LaPd₂Au (space group Pmma) / r²SCAN / stiffness matrix element C44 38.0 GPa / stiffness matrix element C66 38.1 GPa
C₉H₈MnO₈ (space group P-1) / r2SCAN+rVV10 / stiffness matrix element C11 47.0 GPa / stiffness matrix element C12 25.4 GPa / stiffness matrix element C13 14.7 GPa / stiffness matrix element C22 61.4 GPa / stiffness matrix element C23 33.9 GPa / stiffness matrix element C33 98.2 GPa